compound & space group & theory & ρ$_{calc}$ [g/cm^3] & decomposition energy ΔE$_d$ (compound minus competing phases) [meV atom⁻¹] & crystal binding energy relative to isolated atoms [eV per atom] & density of states at the Fermi energy [per eV per atom] \\
\hline
Ni2PdSi4 & R-3m & r²SCAN & 5.88 & 22 & 4.99 & 0.24 \\